Formula; Symmetry; System; Functional; Remark; Result
gaseous SbH2Ph; -; name: dihydrido(phenyl)antimony; B2GP-PLYP-D3(BJ)//ωB97X-D3(BJ); "not checked against measurements; the ion is at best metastable"; "EA_ad -0.40 eV; VDE (anion) 0.67 eV"
AlMe3 adsorbed on α-cristobalite SiO2(101) with 4.9 Si-CH3 per nm²; -; coverage 0.61 per nm², intact; HSE06-D3//r2SCAN+rVV10; "not checked against measurements; counts from the monomer, though the vapour can be largely dimers"; adsorption energy, defined as E(adsorbate/surface) − E(surface) − E(free adsorbate) -0.48 eV
melt-quenched amorphous InGaZnO₄ (quench rate 270 K/ps); -; "O atom (bonded to 1 In and 3 Zn; 3.49 Å from the defect) at an O vacancy holding one H (charge +1; as H on metal; the missing O was bonded to 2 In, 1 Ga and 1 Zn; nearest metals In at 2.0 Å, Zn at 2.2 Å, In at 2.8 Å, Ga at 3.3 Å and Ga at 3.5 Å)"; r2SCAN; "not checked against measurements; a learned potential made the glass; includes a lasting rearrangement of the glass; without the cell's charged background, about 0.2 eV higher per unit of positive charge; with the core hole its sign may differ"; "initial-state O 1s binding energy relative to the average for oxygen in the defect-free film -0.15 eV; ΔE_B(O 1s, initial state) with respect to the same site in the defect-free cell -0.10 eV"
Ir(CH2CHCH2)2(CH2CCH2) adsorbed on Ir(211); -; -; rev-vdW-DF2; this method missed its lab check; formation energy relative to Ir(s), CH₄(g) and H₂(g) 5.15 eV
hydroxylated monoclinic HfO2(-111), with 2.3 terminal OH and 2.3 bridging OH per nm²; -; "N atom (in C4H13HfN2; bonded to 2 C and Hf, and to Hf of the surface) of the adsorbed product of the step O-Hf(NMe2)3* → O-HfH(NMe2)2* + MeN=CH2 (earlier: Hf(NMe2)4 binds at O-H and loses NMe2 as HNMe2), coverage 0.76 per nm²"; PBEsol ΔSCF on r2SCAN+rVV10 geometries; "not checked against measurements; the product may have lower forms"; N 1s BE shift from N attached to 2 C and one Hf in TDMAHf vapor 0.12 eV
gaseous LaCl2Br; -; name: bromodichlorolanthanum; ωB97M-V//ωB97X-D3(BJ); -; "energy of the relaxed cation relative to the cation at the neutral geometry -0.94 eV; E(anion, optimized) − E(anion, neutral geometry) -0.11 eV"
bond scission of adsorbed CH₃C(C)O that gives CH₂C(C)O* and H* on molybdenum (321); -; -; rev-vdW-DF2; not checked against measurements; energy change of the surface reaction, each species adsorbed on its own -0.16 eV
bare (0001) face of ruthenium; -; "reaction EtSH → C2H5S* + H* (by C-H scission; EtSH = ethanethiol), 1.01 nm² cell, gas at 10 Pa"; transition-state theory on r2SCAN+rVV10; "this method missed its lab check on sticking probabilities; a lower path may exist; assumes that the H is carried off; with estimated vibrations"; "common logarithm of the net per-site reaction rate in s⁻¹ at 150 °C, competition from other reactions ignored 4.5; common logarithm of the net per-site reaction rate in s⁻¹ at 250 °C, competition from other reactions ignored 4.5; common logarithm of the net per-site reaction rate in s⁻¹ at 350 °C, competition from other reactions ignored 4.4; common logarithm of the net per-site reaction rate in s⁻¹ at 450 °C, competition from other reactions ignored 4.4"
fluorinated α-Al2O3(0001), with 15.3 F per nm²; -; reaction AlI2* + F* + SiI4(g) → AlI3* + SiFI3(g) at a top Al atom (originally bonded to 3 O and 3 F), 1.37 nm² cell; HSE06-D3(BJ)//r2SCAN+rVV10; not checked against measurements; reaction energy ΔE for taking up the ligand 0.26 eV
β-Si₃N₄(0001) surface bearing 6.0 NH₂ and 6.0 NH per nm², with adsorbed CH₄; -; coverage 0.67 per nm², intact; r2SCAN+rVV10; -; "net charge of the adsorbed species by Bader partitioning -0.01 e; vacuum energy level shift on adsorption 0.04 eV"
Ruddlesden-Popper Sr2TiO4 with 1 La for Sr and 1 Sc for Ti in 4 formula units; -; lowest arrangement found, stress-free, space group P1, the ideal Ruddlesden-Popper cell's axes a ≤ b, single domain at 0 K and fixed strain; PBEsol; "the same calculation in r2SCAN+rVV10 missed its lab check; the cell is polar, so this may be a frozen ferroelectric's response"; "large-signal permittivity along b over ±1 MV/cm 73.1; induced dipole moment per unit volume along b at 1 MV/cm (dielectrically stiffer sense) 6.29 μC/cm²; dielectric energy density at 1 MV/cm applied in the less easily polarised sense of the b axis 2.78 J/cm³; b-axis polarisation at 1 MV/cm relative to zero field (softer sense) 6.48 μC/cm²; b-axis energy storage density (ESD) at 1 MV/cm in the softer sense 2.86 J/cm³"
Co(0001) (clean surface); -; ordered monolayer of the sulfonic acid C18H38O3S (R-SO3H → RSO3* + ½ H2, R = octadecyl); rev-vdW-DF2; this kind of calculation missed its lab check; most favourable monolayer density in terms of energy per molecule (of 3.17, 3.81 and 4.76) 4.76 molecules/nm²
silicon-rich amorphous SiN:H network in which H makes up 13% of the atoms (Si₅₂N₅₆H₁₆ cell); -; reaction Si-N + H2 → Si-H + H-N of one molecule with one Si-N bond, at one 1.85 Å bond picked for a low transition state, with the attacked Si bonded to 4 N, and the leaving N to 3 Si at angles of 110° and 131° to the bond; r2SCAN on r2SCAN+rVV10 geometries; "not checked against measurements; the glass is a bond-switching model"; energy of the molecular precursor state relative to the gas-phase molecule plus the empty glass -0.01 eV
copper (Cu); Fm3̄m; freestanding (100) thin film (t = 5.01 nm), 28 atomic layers, 300 K, current along [011]; r2SCAN; not checked against measurements; "G_ball/W (ΔE_F = -0.2 eV) 73.1 G₀/nm; G_ball/W (ΔE_F = -0.1 eV) 74.0 G₀/nm; G_ball/W (ΔE_F = +0.1 eV) 76.2 G₀/nm; G_ball/W (ΔE_F = +0.2 eV) 76.5 G₀/nm"
4H-silicon carbide; -; tantalum at an interstitial site, net spin 0 μB at charge +1 and 1 μB at charge 0; HISS; "a lower electronic state was found; other motions may carry the capture; such barriers missed their lab check, and real ones can be far lower"; E_b (Marcus), electron capture, q = +1 0.07 eV
Al8 Ca1 Cu4; I4/mmm; r2SCAN structure; PBEsol; -; "areal ballistic conductance for transport normal to the (001) plane 0.390 ×10¹⁵ S/m²; areal ballistic conductance for transport normal to the (100) plane 0.393 ×10¹⁵ S/m²; areal ballistic conductance for transport normal to the (110) plane 0.431 ×10¹⁵ S/m²; areal ballistic conductance for transport normal to the (101) plane 0.403 ×10¹⁵ S/m²; areal ballistic conductance for transport normal to the (111) plane 0.418 ×10¹⁵ S/m²"